{"formula": "Mo₂W₄NbTa", "sg": "P4̄m2, #115", "case": "Zr_W defect (site 1 of 3), 6.25% Zr", "xc": "DFT (r2SCAN)", "lattice constant a [Å]": 4.528, "lattice constant c [Å]": 6.402, "mean distance from the doped site to its 8 nearest neighbours [Å]": 2.823, "change in volume per atom [%]": 1.013}
{"formula": "PtSe2", "sg": "R-3m", "xc": "r2SCAN+rVV10", "lattice constant a [Å]": 3.708, "lattice constant c [Å]": 33.23}
{"formula": "zincblende GaP", "case": "Pd_Ga defect, 1 in 27", "xc": "DFT (r2SCAN)", "lattice constant a [Å]": 5.449, "mean distance from the doped site to its 4 nearest neighbours [Å]": 2.342, "change in volume per atom [%]": -0.175}
{"formula": "AuPt₁₂Mg₃", "sg": "P4/mmm, #123", "case": "Zn_Mg defect (site 1 of 2), 1 in 6", "xc": "DFT (r2SCAN)", "lattice constant a [Å]": 3.943, "lattice constant c [Å]": 15.72, "mean distance from the doped site to its 12 nearest neighbours [Å]": 2.762, "change in volume per atom [%]": -0.316}
{"formula": "CuPdIrTi", "sg": "F4̄3m, #216", "case": "Co_Ir defect, 1 in 8", "xc": "DFT (PBEsol)", "lattice constant a [Å]": 6.017, "mean distance from the doped site to its 8 nearest neighbours [Å]": 2.552, "change in volume per atom [%]": -0.873}
{"formula": "Al₄Ga₃Ba", "sg": "P4/mmm, #123", "case": "Ge_Ga defect (8-fold site), 1 in 24", "xc": "DFT (r2SCAN)", "lattice constant a [Å]": 4.586, "lattice constant c [Å]": 8.007, "mean distance from the doped site to its 8 nearest neighbours [Å]": 2.699, "change in volume per atom [%]": 0.164}
{"formula": "Sn₄CuPd₂", "sg": "R3̄m, #166", "xc": "DFT (r2SCAN)", "lattice constant a [Å]": 4.304, "lattice constant c [Å]": 27.22, "density [g/cm³]": 8.573, "mean distance to the nearest neighbour [Å]": 2.674, "shortest distance between two atoms [Å]": 2.594}
{"formula": "Al₂Cu₄TiSc", "sg": "P4/mmm, #123", "case": "Si_Al defect (14-fold site), 1 in 8", "xc": "DFT (r2SCAN)", "lattice constant a [Å]": 4.269, "lattice constant c [Å]": 6.084, "mean distance from the doped site to its 14 nearest neighbours [Å]": 2.806, "change in volume per atom [%]": -0.666}
{"formula": "RhAsS", "sg": "Pca2₁, #29", "case": "Ir_Rh defect, 1 in 8", "xc": "DFT (r2SCAN)", "lattice constant a [Å]": 5.809, "lattice constant b [Å]": 5.818, "lattice constant c [Å]": 5.801, "mean distance from the doped site to its 6 nearest neighbours [Å]": 2.427, "change in volume per atom [%]": 0.043}
{"formula": "ordered Cu₇In₀.₅Ga₀.₅", "sg": "P4/mmm, #123", "xc": "DFT (r2SCAN)", "lattice constant a [Å]": 5.236, "lattice constant c [Å]": 7.158}
{"formula": "AlCu₄Zr", "sg": "F4̄3m, #216", "case": "Cd_Al defect, 12.5% Cd", "xc": "DFT (r2SCAN)", "lattice constant a [Å]": 6.924, "mean distance from the doped site to its 16 nearest neighbours [Å]": 2.924, "change in volume per atom [%]": 0.465}
{"formula": "A15 SnNb₃", "case": "Li_Nb defect, 1 in 24", "xc": "DFT (r2SCAN)", "lattice constant a [Å]": 5.299, "mean distance from the doped site to its 14 nearest neighbours [Å]": 3.109, "change in volume per atom [%]": -0.300}
{"formula": "In4Ga3AlAs8", "sg": "Pm", "xc": "DFT (r2SCAN)", "lattice constant a [Å]": 5.897, "lattice constant b [Å]": 4.156, "lattice constant c [Å]": 16.64}
{"formula": "Pt2Si", "sg": "P31m", "xc": "DFT (PBEsol)", "lattice constant a [Å]": 6.475, "lattice constant c [Å]": 3.562}
{"formula": "PtCaF₆", "sg": "R3̄, #148", "case": "Sb_Pt defect, 1 in 4", "xc": "DFT (r2SCAN)", "lattice constant a [Å]": 5.285, "lattice constant c [Å]": 15.00, "mean distance from the doped site to its 6 nearest neighbours [Å]": 2.031, "change in volume per atom [%]": 3.290}
{"formula": "Cu₅Ag₄", "case": "(001) thin film, about 12 Å thick ({531} on the underlying cubic axes)", "xc": "DFT (PBEsol)", "lattice constant a [Å]": 4.620, "lattice constant b [Å]": 4.697, "mean distance to the nearest neighbour [Å]": 2.538, "height between the outermost atoms [Å]": 10.61}
{"formula": "IrTi₂CaO₈", "sg": "Cmmm, #65", "xc": "DFT (r2SCAN)", "lattice constant a [Å]": 6.500, "lattice constant b [Å]": 6.743, "lattice constant c [Å]": 6.275}
{"formula": "Cr₃Sr₄O₁₀", "sg": "I4/mmm, #139", "xc": "DFT (r2SCAN)", "remark": "not the ground state", "lattice constant a [Å]": 3.788, "lattice constant c [Å]": 28.07}
{"formula": "Zn₃Hf₃N", "sg": "Fd3̄m, #227", "case": "Sb_Hf defect, 1 in 12", "xc": "DFT (r2SCAN)", "lattice constant a [Å]": 12.03, "mean distance from the doped site to its 2 nearest neighbours [Å]": 2.780, "change in volume per atom [%]": 2.139}
{"formula": "TiAgIn", "sg": "C2/m", "xc": "DFT (r2SCAN)", "lattice constant a [Å]": 15.23, "lattice constant b [Å]": 2.979, "lattice constant c [Å]": 5.218, "density [g/cm³]": 7.987, "mean distance to the nearest neighbour [Å]": 2.847, "β of the conventional cell [°]": 108.2}
{"formula": "Chevrel-phase Mo₃Te₄", "case": "vanadium-for-molybdenum substitution, 1 in 12", "xc": "DFT (r2SCAN)", "lattice constant a [Å]": 10.40, "lattice constant c [Å]": 11.86, "mean distance from the doped site to its 9 nearest neighbours [Å]": 2.743, "change in volume per atom [%]": -1.111}
{"formula": "Sn₂Na₃F₆Cl", "sg": "R3̄c, #167", "case": "Bi_Sn defect, 1 in 4", "xc": "DFT (r2SCAN)", "lattice constant a [Å]": 5.687, "lattice constant c [Å]": 42.24, "mean distance from the doped site to its 3 nearest neighbours [Å]": 2.214, "change in volume per atom [%]": -1.835}
{"formula": "NbZr₃Te₈", "sg": "R3̄m, #166", "xc": "r2SCAN+D3(BJ)", "lattice constant a [Å]": 7.781, "lattice constant c [Å]": 21.03}
{"formula": "SnTi₄Te₈", "sg": "R3̄m, #166", "xc": "DFT (r2SCAN)", "lattice constant a [Å]": 7.692, "lattice constant c [Å]": 22.89}